| Formula | Space group | Case | Functional | Remark | Result |
|---|---|---|---|---|---|
| ordered HfSe1.2Te0.8 | P3m1 | - | r2SCAN meta-GGA | - | density of states within about 0.4 eV of the Fermi energy 0.153 states/eV per atom |
| famatinite Cu3SbS4 | - | -1% (001) biaxial strain | PET-OMAD-S (machine-learned potential) | - | E(ε) − E(0) 0.788 meV atom⁻¹; ⟨σ_∥⟩ (tension positive) -0.666 GPa |
| Al2NP | R3m | +1.5% (0001) biaxial strain | CHGNet 0.3.0 (machine-learned potential) | doubtful: it relaxed to a cell whose proportions differ from the given one's by over 8% | E(ε) − E(0) 3.165 meV atom⁻¹; ⟨σ_∥⟩ (tension positive) 1.985 GPa |
| HfGe2SiO8 | Cmmm | - | MACE-MPA-0+D3(BJ) (machine-learned potential) | - | G_VRH 139.5 GPa; E_VRH 349.8 GPa; VRH Poisson's ratio 0.253; polycrystalline P-wave velocity 7.882 km/s; aggregate shear-wave velocity V_S 4.530 km/s; Debye characteristic temperature from elastic data 700.8 K |
| PbSnTe2 | Pmma | +1% biaxial strain in the (001) plane | DFT (PBEsol) | doubtful | density of states within about 0.2 eV of the Fermi energy 0.116 states/eV per atom |
| CaMg3H8 | Immm | at 4.5 gigapascals | PBE+D3(BJ) | - | effective mass of electrons 0.59 m₀ |
| La2TiGaO6 | P4/mmm | - | revPBE | - | density of states within about 0.2 eV of the Fermi energy 0.425 states/eV per atom |
| TiMoS3Se | P3m1 | - | r2SCAN meta-GGA | - | density of states within about 0.4 eV of the Fermi energy 0.219 states/eV per atom |